Compound, Symmetry, Case, Method, Remark, Result
elemental ruthenium, P63/mmc, "W solute atom at the (0001) surface, unreconstructed, B-type step (close-packed, triangular microfacet) on the vicinal (01-19) surface, mean terrace width 10.5 Å, alternating A and B steps, one W per 8.1 Å of step edge", RPBE on rescaled PBEsol geometries, the same calculation in r2SCAN+rVV10 missed its lab check, "binding energy to the step (from its best terrace site to its best step site, positive if it gathers at steps) 0.33 eV; change in the step energy per length (on moving the W from the terrace to the step) -41 meV/Å; log10 of the ratio of its best step site's occupancy to its best terrace site's (dilute Boltzmann estimate at 25 °C) 5.7; log10 of the ratio of its best step site's occupancy to its best terrace site's (dilute Boltzmann estimate at 200 °C) 3.6; log10 of the ratio of its best step site's occupancy to its best terrace site's (dilute Boltzmann estimate at 400 °C) 2.5"
copper, Fm-3m, "atomic Br_ads on the (111) face, non-reconstructed (557) vicinal, terraces 12.4 Å across bounded by close-packed type-A steps (square-faceted risers), Br line density 1 per 7.6 Å of step", RPBE on rescaled PBEsol geometries, the same calculation in r2SCAN+rVV10 missed its lab check, "binding energy to the step (from its best terrace site to its best step site, positive if it gathers at steps) 0.33 eV; change in the step energy per length (on moving the Br from the terrace to the step) -42 meV/Å; log10 of the ratio of its best step site's occupancy to its best terrace site's (dilute Boltzmann estimate at 25 °C) 5.6; log10 of the ratio of its best step site's occupancy to its best terrace site's (dilute Boltzmann estimate at 200 °C) 3.5; log10 of the ratio of its best step site's occupancy to its best terrace site's (dilute Boltzmann estimate at 400 °C) 2.5"